Computed values

According to r2SCAN meta-GGA, a dangling bond of N3≡Ga• type near the SiO2 interface with both polar faces of GaN (0.7 Å into the GaN from interface 1, the Ga face, (0001), of GaN against SiO2, total charge 0, reaction: Ga• + H2 → Ga-H + H) (remark: one path at one site in one model; not checked against measurements) has a reaction energy from isolated reactants to isolated products of 1.28 eV. At the HSE06-D3//r2SCAN+rVV10 level, N2O adsorbate on Si(111) with a complete Si–Cl termination layer (undissociated, 0.87 molecules/nm²) (remark: not checked against measurements) shows a binding energy to the surface (negative if bound) of -0.13 eV.